[DFT-LDA] rhombohedral Al₃PtTi₂ (space group R3̄m): computed electronic band gap = 0.00 eV